DFT results

| formula | symmetry | case | method | remark | formation energy with the Fermi level at midgap [eV] |
|---|---|---|---|---|---|
| Al2ZnO4 spinel | Fd-3m | V(Zn) center, at the allowed chemical potentials that minimize its formation energy | r2SCAN with HSE06 band edges | - | 2.29 |
| rhombohedral CaSrNF | R3m | Li(Sr) center, at the allowed chemical potentials that minimize its formation energy | r2SCAN with HSE06 band edges | further charges may be stable | 0.67 |